Calculated properties

Within binary-encounter-Bethe (BEB) theory on Hartree-Fock orbitals with an ωB97M-V threshold, gaseous WCl5(SMe2) (name: pentachloro(dimethyl sulfide)tungsten) (remark: not checked against measurements; its ionization threshold is unsure; Hartree-Fock's electronic state may differ from DFT's) is found to have an electron-impact ionization rate constant (Maxwellian EEDF, T_e = 2 eV) of 4.9e-16 m³/s, an electron-impact ionization rate constant (Maxwellian EEDF, T_e = 3 eV) of 4.5e-15 m³/s, an electron-impact ionization rate constant (Maxwellian EEDF, T_e = 5 eV) of 3.3e-14 m³/s and an electron-impact ionization rate constant (Maxwellian EEDF, T_e = 10 eV) of 1.9e-13 m³/s. gaseous GaCl2(NH2) (name: amidodichlorogallium) was studied in binary-encounter-Bethe (BEB) theory on Hartree-Fock orbitals with an ωB97M-V threshold (remark: not checked against measurements), where its electron-impact ionization rate constant (Maxwellian EEDF, T_e = 2 eV) equals 1.8e-16 m³/s, its electron-impact ionization rate constant (Maxwellian EEDF, T_e = 3 eV) equals 1.8e-15 m³/s, its electron-impact ionization rate constant (Maxwellian EEDF, T_e = 5 eV) equals 1.3e-14 m³/s and its electron-impact ionization rate constant (Maxwellian EEDF, T_e = 10 eV) equals 7.4e-14 m³/s. gaseous Pt(acac) (name: (acetylacetonato)platinum) was studied in binary-encounter-Bethe (BEB) theory on Hartree-Fock orbitals with an ωB97M-V threshold (remark: not checked against measurements; Hartree-Fock's electronic state may differ from DFT's), where its electron-impact ionization rate constant (Maxwellian EEDF, T_e = 2 eV) equals 7.5e-16 m³/s, its electron-impact ionization rate constant (Maxwellian EEDF, T_e = 3 eV) equals 4.9e-15 m³/s, its electron-impact ionization rate constant (Maxwellian EEDF, T_e = 5 eV) equals 2.8e-14 m³/s and its electron-impact ionization rate constant (Maxwellian EEDF, T_e = 10 eV) equals 1.4e-13 m³/s. gaseous SiMe2(OSiH3) (name: dimethyl(siloxo)silicon) was studied in binary-encounter-Bethe (BEB) theory on Hartree-Fock orbitals with an ωB97M-V threshold (remark: not checked against measurements), where its electron-impact ionization rate constant (Maxwellian EEDF, T_e = 2 eV) equals 5.9e-16 m³/s, its electron-impact ionization rate constant (Maxwellian EEDF, T_e = 3 eV) equals 3.5e-15 m³/s, its electron-impact ionization rate constant (Maxwellian EEDF, T_e = 5 eV) equals 2e-14 m³/s and its electron-impact ionization rate constant (Maxwellian EEDF, T_e = 10 eV) equals 1e-13 m³/s. Within binary-encounter-Bethe (BEB) theory on Hartree-Fock orbitals with an ωB97M-V threshold, gaseous Hf(NMe2)3(OiPr) (name: tris(dimethylamido)(isopropoxo)hafnium) (remark: not checked against measurements; Hartree-Fock's electronic state may differ from DFT's) is found to have an electron-impact ionization rate constant (Maxwellian EEDF, T_e = 2 eV) of 1.1e-15 m³/s, an electron-impact ionization rate constant (Maxwellian EEDF, T_e = 3 eV) of 7.4e-15 m³/s, an electron-impact ionization rate constant (Maxwellian EEDF, T_e = 5 eV) of 4.6e-14 m³/s and an electron-impact ionization rate constant (Maxwellian EEDF, T_e = 10 eV) of 2.4e-13 m³/s. gaseous PEt3 (name: triethylphosphine) was studied in binary-encounter-Bethe (BEB) theory on Hartree-Fock orbitals with an ωB97M-V threshold (remark: not checked against measurements), where its electron-impact ionization rate constant (Maxwellian EEDF, T_e = 2 eV) equals 6.6e-16 m³/s, its electron-impact ionization rate constant (Maxwellian EEDF, T_e = 3 eV) equals 4.5e-15 m³/s, its electron-impact ionization rate constant (Maxwellian EEDF, T_e = 5 eV) equals 2.7e-14 m³/s and its electron-impact ionization rate constant (Maxwellian EEDF, T_e = 10 eV) equals 1.4e-13 m³/s. gaseous SnH(OH)2 (name: hydridodihydroxotin) was studied in binary-encounter-Bethe (BEB) theory on Hartree-Fock orbitals with an ωB97M-V threshold (remark: not checked against measurements), where its electron-impact ionization rate constant (Maxwellian EEDF, T_e = 2 eV) equals 2.2e-16 m³/s, its electron-impact ionization rate constant (Maxwellian EEDF, T_e = 3 eV) equals 1.6e-15 m³/s, its electron-impact ionization rate constant (Maxwellian EEDF, T_e = 5 eV) equals 9.7e-15 m³/s and its electron-impact ionization rate constant (Maxwellian EEDF, T_e = 10 eV) equals 5e-14 m³/s. Within binary-encounter-Bethe (BEB) theory on Hartree-Fock orbitals with an ωB97M-V threshold, gaseous H2S2 (name: disulfane) (remark: not checked against measurements) is found to have an electron-impact ionization rate constant (Maxwellian EEDF, T_e = 2 eV) of 3.2e-16 m³/s, an electron-impact ionization rate constant (Maxwellian EEDF, T_e = 3 eV) of 2.4e-15 m³/s, an electron-impact ionization rate constant (Maxwellian EEDF, T_e = 5 eV) of 1.4e-14 m³/s and an electron-impact ionization rate constant (Maxwellian EEDF, T_e = 10 eV) of 6.5e-14 m³/s. Within binary-encounter-Bethe (BEB) theory on Hartree-Fock orbitals with an ωB97M-V threshold, gaseous AsF5 (name: arsenic pentafluoride) (remark: not checked against measurements; its ionization threshold is unsure) is found to have an electron-impact ionization rate constant (Maxwellian EEDF, T_e = 2 eV) of 6.3e-18 m³/s, an electron-impact ionization rate constant (Maxwellian EEDF, T_e = 3 eV) of 1.4e-16 m³/s, an electron-impact ionization rate constant (Maxwellian EEDF, T_e = 5 eV) of 2.2e-15 m³/s and an electron-impact ionization rate constant (Maxwellian EEDF, T_e = 10 eV) of 2.2e-14 m³/s. Within binary-encounter-Bethe (BEB) theory on Hartree-Fock orbitals with an ωB97M-V threshold, gaseous ZnMe2(SMe2) (name: (dimethyl sulfide)dimethylzinc) (remark: not checked against measurements) is found to have an electron-impact ionization rate constant (Maxwellian EEDF, T_e = 2 eV) of 5.7e-16 m³/s, an electron-impact ionization rate constant (Maxwellian EEDF, T_e = 3 eV) of 4.1e-15 m³/s, an electron-impact ionization rate constant (Maxwellian EEDF, T_e = 5 eV) of 2.5e-14 m³/s and an electron-impact ionization rate constant (Maxwellian EEDF, T_e = 10 eV) of 1.3e-13 m³/s. gaseous MoF2 (name: molybdenum difluoride) was studied in binary-encounter-Bethe (BEB) theory on Hartree-Fock orbitals with an ωB97M-V threshold (remark: not checked against measurements; Hartree-Fock's electronic state may differ from DFT's), where its electron-impact ionization rate constant (Maxwellian EEDF, T_e = 2 eV) equals 1.6e-16 m³/s, its electron-impact ionization rate constant (Maxwellian EEDF, T_e = 3 eV) equals 1.1e-15 m³/s, its electron-impact ionization rate constant (Maxwellian EEDF, T_e = 5 eV) equals 7e-15 m³/s and its electron-impact ionization rate constant (Maxwellian EEDF, T_e = 10 eV) equals 3.8e-14 m³/s. Within binary-encounter-Bethe (BEB) theory on Hartree-Fock orbitals with an ωB97M-V threshold, gaseous c-C3H6 (name: cyclopropane) (remark: not checked against measurements) is found to have an electron-impact ionization rate constant (Maxwellian EEDF, T_e = 2 eV) of 1.5e-16 m³/s, an electron-impact ionization rate constant (Maxwellian EEDF, T_e = 3 eV) of 1.4e-15 m³/s, an electron-impact ionization rate constant (Maxwellian EEDF, T_e = 5 eV) of 9.5e-15 m³/s and an electron-impact ionization rate constant (Maxwellian EEDF, T_e = 10 eV) of 5.2e-14 m³/s. gaseous Ga(MeCp)Me2 (name: dimethyl(methylcyclopentadienyl)gallium) was studied in binary-encounter-Bethe (BEB) theory on Hartree-Fock orbitals with an ωB97M-V threshold (remark: not checked against measurements), where its electron-impact ionization rate constant (Maxwellian EEDF, T_e = 2 eV) equals 9.5e-16 m³/s, its electron-impact ionization rate constant (Maxwellian EEDF, T_e = 3 eV) equals 6e-15 m³/s, its electron-impact ionization rate constant (Maxwellian EEDF, T_e = 5 eV) equals 3.3e-14 m³/s and its electron-impact ionization rate constant (Maxwellian EEDF, T_e = 10 eV) equals 1.6e-13 m³/s. gaseous ScCl2 (name: scandium dichloride) was studied in binary-encounter-Bethe (BEB) theory on Hartree-Fock orbitals with an ωB97M-V threshold (remark: not checked against measurements; Hartree-Fock's electronic state may differ from DFT's), where its electron-impact ionization rate constant (Maxwellian EEDF, T_e = 2 eV) equals 3.4e-16 m³/s, its electron-impact ionization rate constant (Maxwellian EEDF, T_e = 3 eV) equals 2.6e-15 m³/s, its electron-impact ionization rate constant (Maxwellian EEDF, T_e = 5 eV) equals 1.7e-14 m³/s and its electron-impact ionization rate constant (Maxwellian EEDF, T_e = 10 eV) equals 8.1e-14 m³/s. Within binary-encounter-Bethe (BEB) theory on Hartree-Fock orbitals with an ωB97M-V threshold, gaseous ZnMe2(NH3) (name: amminedimethylzinc) (remark: not checked against measurements) is found to have an electron-impact ionization rate constant (Maxwellian EEDF, T_e = 2 eV) of 4.2e-16 m³/s, an electron-impact ionization rate constant (Maxwellian EEDF, T_e = 3 eV) of 3e-15 m³/s, an electron-impact ionization rate constant (Maxwellian EEDF, T_e = 5 eV) of 1.8e-14 m³/s and an electron-impact ionization rate constant (Maxwellian EEDF, T_e = 10 eV) of 8.7e-14 m³/s. gaseous GeH2(NH2)2 (name: diaminogermane) was studied in binary-encounter-Bethe (BEB) theory on Hartree-Fock orbitals with an ωB97M-V threshold (remark: not checked against measurements), where its electron-impact ionization rate constant (Maxwellian EEDF, T_e = 2 eV) equals 3e-16 m³/s, its electron-impact ionization rate constant (Maxwellian EEDF, T_e = 3 eV) equals 2.2e-15 m³/s, its electron-impact ionization rate constant (Maxwellian EEDF, T_e = 5 eV) equals 1.4e-14 m³/s and its electron-impact ionization rate constant (Maxwellian EEDF, T_e = 10 eV) equals 6.8e-14 m³/s. gaseous SnMe3(OiPr) (name: isopropoxotrimethyltin) was studied in binary-encounter-Bethe (BEB) theory on Hartree-Fock orbitals with an ωB97M-V threshold (remark: not checked against measurements), where its electron-impact ionization rate constant (Maxwellian EEDF, T_e = 2 eV) equals 4.4e-16 m³/s, its electron-impact ionization rate constant (Maxwellian EEDF, T_e = 3 eV) equals 3.7e-15 m³/s, its electron-impact ionization rate constant (Maxwellian EEDF, T_e = 5 eV) equals 2.6e-14 m³/s and its electron-impact ionization rate constant (Maxwellian EEDF, T_e = 10 eV) equals 1.4e-13 m³/s. Within binary-encounter-Bethe (BEB) theory on Hartree-Fock orbitals with an ωB97M-V threshold, gaseous GeCl3(OPh) (name: trichloro(phenoxy)germane) (remark: not checked against measurements) is found to have an electron-impact ionization rate constant (Maxwellian EEDF, T_e = 2 eV) of 5.3e-16 m³/s, an electron-impact ionization rate constant (Maxwellian EEDF, T_e = 3 eV) of 4.3e-15 m³/s, an electron-impact ionization rate constant (Maxwellian EEDF, T_e = 5 eV) of 2.9e-14 m³/s and an electron-impact ionization rate constant (Maxwellian EEDF, T_e = 10 eV) of 1.6e-13 m³/s. Within binary-encounter-Bethe (BEB) theory on Hartree-Fock orbitals with an ωB97M-V threshold, gaseous Si(vinyl) (name: vinylsilicon) (remark: not checked against measurements) is found to have an electron-impact ionization rate constant (Maxwellian EEDF, T_e = 2 eV) of 9.9e-16 m³/s, an electron-impact ionization rate constant (Maxwellian EEDF, T_e = 3 eV) of 4.9e-15 m³/s, an electron-impact ionization rate constant (Maxwellian EEDF, T_e = 5 eV) of 2.1e-14 m³/s and an electron-impact ionization rate constant (Maxwellian EEDF, T_e = 10 eV) of 8.2e-14 m³/s. gaseous SeH(CF3) (name: hydrido(trifluoromethyl)selenium) was studied in binary-encounter-Bethe (BEB) theory on Hartree-Fock orbitals with an ωB97M-V threshold (remark: not checked against measurements), where its electron-impact ionization rate constant (Maxwellian EEDF, T_e = 2 eV) equals 1.5e-16 m³/s, its electron-impact ionization rate constant (Maxwellian EEDF, T_e = 3 eV) equals 1.2e-15 m³/s, its electron-impact ionization rate constant (Maxwellian EEDF, T_e = 5 eV) equals 8.1e-15 m³/s and its electron-impact ionization rate constant (Maxwellian EEDF, T_e = 10 eV) equals 4.5e-14 m³/s. gaseous FeI(CO)4 (name: tetracarbonyliodoiron) was studied in binary-encounter-Bethe (BEB) theory on Hartree-Fock orbitals with an ωB97M-V threshold (remark: not checked against measurements; Hartree-Fock's electronic state may differ from DFT's), where its electron-impact ionization rate constant (Maxwellian EEDF, T_e = 2 eV) equals 6.5e-16 m³/s, its electron-impact ionization rate constant (Maxwellian EEDF, T_e = 3 eV) equals 4.3e-15 m³/s, its electron-impact ionization rate constant (Maxwellian EEDF, T_e = 5 eV) equals 2.4e-14 m³/s and its electron-impact ionization rate constant (Maxwellian EEDF, T_e = 10 eV) equals 1.1e-13 m³/s. gaseous BMe2(OtBu) (name: (tert-butoxy)dimethylborane) was studied in binary-encounter-Bethe (BEB) theory on Hartree-Fock orbitals with an ωB97M-V threshold (remark: not checked against measurements), where its electron-impact ionization rate constant (Maxwellian EEDF, T_e = 2 eV) equals 2.3e-16 m³/s, its electron-impact ionization rate constant (Maxwellian EEDF, T_e = 3 eV) equals 2.4e-15 m³/s, its electron-impact ionization rate constant (Maxwellian EEDF, T_e = 5 eV) equals 1.9e-14 m³/s and its electron-impact ionization rate constant (Maxwellian EEDF, T_e = 10 eV) equals 1.2e-13 m³/s. Within binary-encounter-Bethe (BEB) theory on Hartree-Fock orbitals with an ωB97M-V threshold, gaseous YCl2(OMe) (name: dichloro(methoxo)yttrium) (remark: not checked against measurements; Hartree-Fock's electronic state may differ from DFT's) is found to have an electron-impact ionization rate constant (Maxwellian EEDF, T_e = 2 eV) of 2.7e-16 m³/s, an electron-impact ionization rate constant (Maxwellian EEDF, T_e = 3 eV) of 2.6e-15 m³/s, an electron-impact ionization rate constant (Maxwellian EEDF, T_e = 5 eV) of 1.8e-14 m³/s and an electron-impact ionization rate constant (Maxwellian EEDF, T_e = 10 eV) of 9.9e-14 m³/s. gaseous SnMe(OMe) (name: methoxo(methyl)tin) was studied in binary-encounter-Bethe (BEB) theory on Hartree-Fock orbitals with an ωB97M-V threshold (remark: not checked against measurements), where its electron-impact ionization rate constant (Maxwellian EEDF, T_e = 2 eV) equals 5.4e-16 m³/s, its electron-impact ionization rate constant (Maxwellian EEDF, T_e = 3 eV) equals 3.4e-15 m³/s, its electron-impact ionization rate constant (Maxwellian EEDF, T_e = 5 eV) equals 1.9e-14 m³/s and its electron-impact ionization rate constant (Maxwellian EEDF, T_e = 10 eV) equals 8.7e-14 m³/s.